formula	symmetry	theory	result
orthorhombic ordered Cu2S0.5Se0.5	#38	DFT (PBE)	G_Hill 18.44 GPa; Hill-averaged Young's modulus 48.65 GPa; ν (Hill average) 0.319; speed of sound (longitudinal, polycrystalline) 3.493 km s⁻¹; transverse sound velocity vt of the polycrystalline aggregate 1.800 km s⁻¹; θD from elastic constants 230.0 K
cubic ordered Mg0.75Zn0.25Se	#221	SevenNet-l3i5 (machine-learned potential)	G_Hill 33.53 GPa; Hill-averaged Young's modulus 86.24 GPa; C11 107.4 GPa; C12 47.15 GPa; C44 36.02 GPa
rhombohedral aluminum gallium arsenide (Al3Ga4As7)	#160	PET-MAD-S 1.6 (machine-learned potential)	G_Hill 40.00 GPa; Hill-averaged Young's modulus 99.85 GPa
Ag2GaAlO4	Pc	SevenNet-0 (machine-learned potential)	G_Hill 19.23 GPa; Hill-averaged Young's modulus 54.26 GPa